Y4STe5 (space group C2/m) was studied in HSE06 (remark: doubtful), where its calculated smallest direct gap equals 0.358 eV. Mn₅Si₂Al (space group I4/mmm, tetragonal) was studied in HSE03 (remark: doubtful: it relaxed to a cell whose proportions differ from the given one's by over 8%), where its density of states within about 0.2 eV of the Fermi level equals 0.371 states/eV per atom, its spin polarisation near the Fermi level equals -37.63 % and its largest spin moment on one atom equals 4.035 μB.